First-principles data

Crystal; Space group; Case; Theory; Remark; Result
zircon-type hafnium silicate; -; Al at the Si position next to F at the O position (Al_{Si}–F_{O}), charge +1, spin 1/2, about C1 symmetry, nucleus: O with 1 Si at 1.63 Å and 2 Hf at 2.11 to 2.32 Å, 2.79 Å from the atom with the most spin; DD-PBE0 on HSE06 geometries; -; "isotropic part of the ¹⁷O hyperfine tensor -5.24 MHz; anisotropic ¹⁷O hyperfine coupling constant b (A∥ = a + 2b) -5.99 MHz; ¹⁷O quadrupole coupling constant 2.98 MHz; Voronoi spin population of the atom 0.032 electrons"
monoclinic zirconia; No. 14; Si at the Zr position next to an O-site vacancy (Si_{Zr}–V_{O}), charge +1, spin 1/2, on the O site with 3 Zr at a mean 2.09 Å, about C1 symmetry, nucleus: O with 4 Zr at 2.16 to 2.35 Å, 5.96 Å from the atom with the most spin; r2SCAN on HSE06 geometries; "this charge is never the stable one; in a test radical the isotropic part was over 25% off the all-electron value"; "isotropic part of the ¹⁷O hyperfine tensor -19.2 MHz; anisotropic ¹⁷O hyperfine coupling constant b (A∥ = a + 2b) -1.33 MHz"